First-principles data

At the PBEsol level, Sn3Zn2Te5 (space group R-3m) (at 2 GPa) shows a cell volume per atom of 26.5 Å^3/atom. According to r²SCAN, IrRh2Pt12 (space group I4/m) (at 5 GPa) has a lattice constant a of 6.169 Å, a unit cell dimension c of 11.67 Å, a crystal density of 20.49 g/cc, an average distance from each atom to its closest neighbor of 2.742 Å, a minimum first-shell distance around Pt of 2.741 Å and a distance from Pt to its farthest first-shell neighbor of 2.801 Å. According to r2SCAN+rVV10, Kr (space group P63/mmc) (at 2 GPa) has a cell volume per atom of 34.8 Å^3/atom. At the PET-OMAD-S (machine-learned potential) level, trigonal AsCNbZr (space group P-3m1) (-1.2% biaxial strain in the (10-10) plane) shows a cell volume per atom of 14.8 Å^3/atom.